Computed values

We ran r2SCAN meta-GGA on FeP (I41md) (remark: doubtful; without LO-TO splitting) and found that its highest optical phonon frequency at Γ is 410 cm^-1. When CsRbSb2F8 (C2, #5) is calculated with HSE06 hybrid DFT, the theoretical min. direct gap is 5.679 eV. When TiRh5 (Cmmm, #65) ([001] axis strained uniaxially by -1%) is calculated with r2SCAN meta-GGA, the DOS within ~0.2 eV of E_F is 1.022 states/eV per atom, the energy difference ΔE with respect to the unstrained lattice is 1.150 meV per atom and the uniaxial stress σ (positive in tension) is -2.627 GPa. We ran r2SCAN meta-GGA on TiHf2NbC2 (Pm, #6) and found that its mass density is 9.614 g/cm^3, its mean nearest-neighbour distance is 2.166 Å, its cell parameter a is 5.233 Å, its lattice parameter b is 3.235 Å, its cell length c is 5.464 Å and its lattice angle β of the conventional cell is 103.0 °.